Within ωB97M-V//ωB97X-D3(BJ), the gas-phase dissociation MgCl(OH)⁺ → MgCl + OH⁺ (remark: not checked against measurements) is found to have an energy change on dissociation at 0 K of 6.92 eV.